Simulation summary

Stillinger-Weber (force field) run on CdHgSTe in P3m1 finished: bulk modulus B = 51 GPa